## In2W3O12 (Pbcn), +1.5% biaxial strain in the (001) plane
PET-OMAD-S (machine-learned potential) results
elastic strain energy: 1.477 meV per atom
⟨σ_∥⟩ (tension positive): 0.848 GPa

## ZrPd2Cu (I4/mmm)
EAM (force field) results
remark: doubtful: it relaxed to a cell whose proportions differ from the given one's by over 8%
volume: 16 Å^3/atom

## CsAgPdSe2 (Imm2)
TASK results
theoretical band gap: 0.9 eV

## AsOF (Cc)
HSE06+D3 results
theoretical lowest direct band-gap energy E_dir: 5.622 eV
direction-averaged hole mass m_h (harmonic mean): 1.629 m₀

## ordered Hf0.75Ti0.25S2 (R-3m)
rSCAN results
effective mass of electrons: 0.63 m₀

## HfZrVS6 (P312)
sX-LDA results
theoretical band gap: 0.0 eV

## POF (P2_1), [001] axis strained by +3.6%, remaining dimensions unchanged
rVV10 results
remark: doubtful
direction-averaged hole mass m_h (harmonic mean): 1.249 m₀

## Zn2OCl2 (Fddd)
r2SCAN results
remark: doubtful
direction-averaged hole mass m_h (harmonic mean): 1.296 m₀

## Cs2AuH5 (I4mm)
r2SCAN results
theoretical band gap: 1.7 eV

## Pt2Mg3 (P-3m1)
PET-OMat-S (machine-learned potential) results
volume: 19 Å^3/atom

## GaBrI2 (P-1), at a pressure of 4 GPa
PBE0 results
theoretical band gap: 3.1 eV

## Nb5Ir7 (Pmm2)
rMS-RPBEl results
DOS within ~0.4 eV of E_F: 0.801 states/eV per atom